First-principles data

With DSH, we obtain for the indium gallium aluminum nitride In2GaAl3N6 (space group P31m, trigonal) a calculated band gap of 3.2 eV.

With PET-MAD-S 1.6 (machine-learned potential), we obtain for Tl4NaBr3I2 (space group C2/m, monoclinic) a lowest optical phonon at the zone centre (negative if imaginary) of 21.90 cm⁻¹.

With PET-MAD-S 1.6 (machine-learned potential), we obtain for LuSeF (space group P-6m2) an energy relative to the P4/nmm structure of -7.82 meV/atom.

With HSE06, we obtain for MnP-type PdGe (space group Pnma, orthorhombic) a calculated band gap of 0.0 eV.

With mBJ, we obtain for Na2SiGeH6 (space group Pm, monoclinic) a hole mass (harmonic mean over directions) of 0.853 m_e.

With PET-OMat-S (machine-learned potential), we obtain for the Ru-Co-Ni-Al compound RuCoNiAl3 (space group P3m1, trigonal) (remark: without LO-TO splitting) a highest zone-center phonon of 368 cm-1.

With PBEsol, we obtain for SbGaF6 (space group R-3, rhombohedral) a shear modulus (Hill average) of 19.79 GPa, a Young's modulus (Hill average) of 40.50 GPa, an elastic constant C11 of 35.94 GPa, an elastic constant C12 of -13.49 GPa and an elastic constant C13 of 14.16 GPa.

With PBEsol, we obtain for the Ir-Sn-Pb compound Ir3SnPb2 (space group R32, rhombohedral) a density of states within about 0.4 eV of the Fermi level of 0.538 states/eV per atom, a shear modulus (Hill average) of 53.03 GPa, a Young's modulus (Hill average) of 142.6 GPa, a highest zone-centre vibration of the computed cell of 186.6 cm⁻¹, an energy of mixing from IrSn and IrPb in the P63/mmc structure of 2.455 meV/atom and a Poisson's ratio (Hill average) of 0.345.

With N12, we obtain for Rb4OCl2 (space group I4/mmm) a volume of 35 Å³/atom.

With PBEsol, we obtain for MgZrN2 (space group R-3m) (-3% biaxial strain in the (0001) plane) (remark: doubtful: two programs disagree under PBEsol) a lattice thermal conductivity along the c axis at 300 K of 17.02 W/(m K).

Calculations on the tantalum silicide TaSi (space group Pnma, orthorhombic) (ε_[001] = -1%, uniaxial) with HSE06 (remark: without LO-TO splitting) yield a highest zone-center phonon of 448 cm-1.

Calculations on antiperovskite PtMn3N (space group Pm-3m, cubic) with r2SCAN (remark: not the ground state) yield a formation energy of -0.6 eV/atom.